Computed values

1. Nb5Ti3N8 (P2/m), -2% uniaxial strain along [010]: optB88-vdW (remark: doubtful: the average over energy may be far from the value at the Fermi level itself, and can even change the other way) D(E) averaged from about 0.4 eV below to about 0.4 eV above EF 0.448 states/eV per atom
2. ordered Si₀.₂₅Ge₀.₇₅C (P4̄3m), biaxially strained by +1.5% in the (111) plane: PBEsol volume 11.8 A^3/atom
3. PbTiBr₆, 2D sheet, uniaxial strain of +0.8% parallel to the shortest primitive vector: PBEsol EA 5.24 eV
4. ordered Mg₀.₂Zn₀.₈O (P3m1): PBEsol a 3.247 Å, c 25.97 Å, density 5.123 g/cm³, mean distance to the closest neighbouring atom 1.973 Å, min. Zn–1NN distance 1.974 Å, d_max from Zn to its first coordination shell 1.985 Å